At the PBEsol level, an atomically thin sheet of Hf2ZrS6 shows a hole eff. mass (directional harmonic avg.) of 0.239 m0. According to MACE-MPA-0+D3(BJ) (machine-learned potential), hexagonal lithium phosphide ((11-20) biaxial strain, ε = +1%) (remark: without LO-TO splitting) has a maximum zone-center phonon frequency (no LO-TO splitting) of 492 cm⁻¹. At the PBEsol level, monoclinic Al5In2AsSb4P2 (No. 8) ([100] axis strained uniaxially by +1%) shows a unit-cell parameter a of 18.57 Å, a unit-cell edge length b of 4.214 Å, a cell length c of 10.38 Å, a mass per unit volume of 4.368 g/cm³, a mean distance to the closest neighbouring atom of 2.526 Å and a distance from phosphorus to the closest atom in its first coordination shell of 2.401 Å. According to RPBE, tetragonal NiTiGe (No. 129) has an average DOS within approximately ±0.2 eV of the Fermi level of 0.493 states/eV per atom. According to GW (G₀W₀@PBE), ReO3-type tungsten trioxide ((001) biaxial strain, ε = -1%) has a theoretical lowest direct band-gap energy E_dir of 2.249 eV. In the lab, unstrained WO3 (P21/c) shows a smallest direct gap of 3.5 eV (direct optical gap, photoelectrochemical). At the PBE level, monoclinic Si2GeO6 (No. 5) shows a theoretical energy band gap of 4.36 eV. According to PBEsol, half-Heusler SnPdHf has a lowest zone-center optical phonon frequency (negative if imaginary) of 153.0 cm⁻¹ and a birefringence Δn (n_e − n_o) of 0.000. At the PBE level, trigonal Cr5HfCN5 (No. 156) (remark: doubtful) shows a mass per unit volume of 8.191 g/cm³, a mean distance to the closest neighbouring atom of 2.045 Å, a unit-cell parameter a of 2.771 Å, a cell length c of 15.88 Å and a ⟨d⟩ from the Cr site to its 6 NNs of 2.041 Å. According to PBE+D3(BJ)+SOC, trigonal HgPbTe2 (No. 156) (remark: doubtful: it includes the strain energy of another functional's geometry) has an enthalpy of formation of -0.06 eV atom⁻¹. According to HSEsol, monoclinic AlGa5PAs5 (No. 6) has a theoretical lowest direct band-gap energy E_dir of 1.350 eV. According to LDA, tetragonal WHfO5 (No. 107) (remark: doubtful: it includes the strain energy of another functional's geometry) has an enthalpy of formation of -2.87 eV atom⁻¹. According to PBEsol, tetragonal ordered CdSe0.5Te0.5 (No. 115) has a bulk modulus B_0 of 46 GPa. At the PBEsol level, monoclinic Ga4InAlP4As2 (No. 8) ((100) biaxial strain, ε = +2%) shows a mean atomic volume of 22.4 Å3/atom. At the r²SCAN level, hexagonal Fe2Se3O9 (No. 176) ([0001] axis strained uniaxially by -1.5%) (remark: not the ground state) shows a CBM effective mass of 1.86 m0. According to PBEsol, HfTiO4 (C2) (+2% biaxial strain in the (001) plane, other dimensions held) has a mean in-plane stress σ_∥ (positive = tensile) of 6.734 GPa. According to PBEsol, monoclinic Ge6SSe3Te2 (No. 12) (at p = 3 GPa) has a mean atomic volume of 21.5 Å3/atom. According to PBEsol, rhombohedral OsNbLi2S6 (No. 148) (at p = 4 GPa) has an average DOS within approximately ±0.2 eV of the Fermi level of 0.682 states/eV per atom. According to RPBE, Fe2PtPd9 (P4/mmm) has an average DOS within approximately ±0.4 eV of the Fermi level of 1.055 states/eV per atom, an electron spin polarization in an energy window around E_F of -30.97 % and a largest atomic spin magnetic moment of 3.450 μB. At the PBE level, rhombohedral ZnGaAlO4 (No. 160) ([11-20] axis strained uniaxially by +1.5%) shows a theoretical lowest direct band-gap energy E_dir of 1.736 eV. According to PBEsol, Zn3P2 (Pn-3m) (at 1.5 GPa) (remark: doubtful) has an average DOS within approximately ±0.2 eV of the Fermi level of 0.128 states/eV per atom. At the LDA level, monoclinic ScYSi2O7 (No. 5) (+1.5% (001) biaxial strain, out-of-plane dimension fixed) (remark: doubtful) shows a hole eff. mass (directional harmonic avg.) of 2.201 m0. According to PBE+D3(BJ), hexagonal ReMo3S8 (No. 187) (at p = 6 GPa) has a unit-cell parameter a of 3.091 Å, a cell length c of 22.91 Å, a mass per unit volume of 6.397 g/cm³, a mean distance to the closest neighbouring atom of 2.381 Å, a distance from sulfur to the closest atom in its first coordination shell of 2.379 Å and a first-shell S bond distance (max.) of 2.385 Å. At the PBEsol level, hexagonal gallium nitride shows a lowest zone-center optical phonon frequency (negative if imaginary) of 136.5 cm⁻¹, a relative permittivity ε_r (electronic contribution, averaged over directions) of 5.903 and a directionally averaged long-wavelength refractive index of 2.430. In experiments on it, the electronic permittivity is 5.35 (hexagonal, 298 K) and the refractive index is 2.4 (hexagonal). At the PBE level, BaSrZr2O6 (Amm2) shows a mass per unit volume of 5.630 g/cm³, a mean distance to the closest neighbouring atom of 2.234 Å, a unit-cell parameter a of 8.398 Å, a unit-cell edge length b of 5.940 Å, a cell length c of 5.953 Å and a ⟨d⟩ from the Zr site to its 6 NNs of 2.102 Å.